Calculated properties

Heusler LiAg2In (Fm-3m), neutral In vacancy, 32-atom cell | MS2 | mean density of states in a window of roughly ±0.4 eV centred on EF 0.287 states/eV per atom
Zn6TeS2Se3 (C2) | PET-OMat-S (machine-learned potential) | ΔHf -0.69 eV atom⁻¹